DFT results

Within GGA-PBE, lanthanum yttrium sulfide (LaYS3) in P3m1, #156 is found to have a wavenumber of the lowest-lying optical phonon at the Brillouin zone centre (negative if imaginary) of 78.26 cm-1 and an ε∞ (isotropic average) of 6.938.
Within GGA-PBEsol, SnHgSeTe in P4/mmm, #123 (remark: doubtful: it includes the strain energy of another functional's geometry) is found to have an E_f of -0.22 eV atom⁻¹.
TlCr2 in I4/mmm, #139 (+3% biaxial strain in the (001) plane, other dimensions held) was studied in GGA-PBEsol, where its wavenumber of the lowest-lying optical phonon at the Brillouin zone centre (negative if imaginary) equals 98.83 cm-1.
Within GGA-PBEsol, Cd2AsBr in P3m1, #156 is found to have a wavenumber of the lowest-lying optical phonon at the Brillouin zone centre (negative if imaginary) of 31.87 cm-1.